Simulation summary

A neutral Ge vacancy defect (VGe) in a sheet of NbGeTe4 (36-atom cell, chemical potentials of the pure elements) was studied in r²SCAN (remark: doubtful: it includes the strain energy of another functional's geometry), where its defect formation enthalpy ΔHf equals 0.2 eV.
Within HSE06, a neutral Se antisite on the Mo site (SeMo) in rhombohedral WMoSe4 (R3m, No. 160) (24-atom cell, chemical potentials of the pure elements) (remark: doubtful: it includes the strain energy of another functional's geometry) is found to have a defect formation enthalpy ΔHf of 5.9 eV.
Within PET-OMat-S (machine-learned potential), a neutral Zr antisite on the Nb site (ZrNb) in rhombohedral Zr3NbC2N2 (R-3m, No. 166) (32-atom cell, chemical potentials of the pure elements) is found to have a defect formation enthalpy ΔHf of -0.7 eV.
Within r²SCAN, a neutral Fe vacancy defect (VFe) (site 2 of 4) in tetragonal Fe11Co5 (P4/mmm, No. 123) (supercell size: 32 atoms, chemical potential limit: Fe-rich) is found to have a defect formation enthalpy ΔHf of 2.1 eV.